First-principles data

Within PET-MAD-S 1.6+D3(BJ) (machine-learned potential), monoclinic Al2In2N3As(0 1 0) [Cm] (5.3 Å thin film) is found to have a surface energy of 1.25 J/m2. Within PBEsol, the (100) surface of Ga6P5As [C2] (17.6 Å film) (remark: doubtful: it includes the strain energy of another functional's geometry) is found to have a surface energy of 0.86 J/m2. Within r2SCAN, the (0001) surface of WSn2 [P6222] (12.5 Å film) is found to have a surface energy of 0.94 J/m2. Within PBE+D3, the (11-20) surface of MgGeN2 [P3m1] (8.0 Å film) (remark: doubtful: it includes the strain energy of another functional's geometry) is found to have a surface energy of 1.42 J/m2. The (0 0 1) surface of cubic AlN (aluminum nitride) [Fm-3m] (8.1 Å thin film) was studied in LDA, where its surface energy equals 1.67 J/m2. The (001) surface of AgO4I [I41/a] (5.8 Å film) was studied in r2SCAN, where its surface energy equals 0.27 J/m2. Within MACE-MPA-0 (machine-learned potential), the (010) surface of Al2GeSiO7 [Cm] (11.8 Å film) is found to have a surface energy of 1.66 J/m2. Within r2SCAN, the (100) surface of InAl4P3As2 [Imm2] (4.0 Å film) (remark: doubtful: it includes the strain energy of another functional's geometry) is found to have a surface energy of 0.72 J/m2.